Calculated properties

crystal & symmetry & case & theory & formation energy [eV] \\
\hline
WGa4 & Im-3m & neutral Ga interstitial, 25-atom cell, W-rich & DFT (r2SCAN) & 0.92 \\